At the PBE+U level, Sn2MnSrO7 [Ama2, No. 40] shows a maximum local spin moment of 3.230 μB.

According to LDA+SOC, CoIr4Hf5 [P4/mmm, No. 123] (remark: not the ground state) has an electronic density of states near the Fermi level (within about 0.2 eV) of 0.878 states/eV per atom, a maximum local spin moment of 0.114 μB and a max. abs. orbital moment on a single atom of 0.006 μB.